Hf3Cu4 in I4/mmm by r2SCAN -> net spin moment with SOC 0.31 μB per formula unit
triclinic Np5Sr5O18 in No. 2 by r²SCAN+U -> net spin moment with SOC 8.50 μB per formula unit
monoclinic AuBa6N3 in No. 11 by r²SCAN+rVV10 -> net spin moment with SOC 0.29 μB per formula unit
Sc5Bi3S in P63/mcm by r2SCAN -> net spin moment with SOC 0.91 μB per formula unit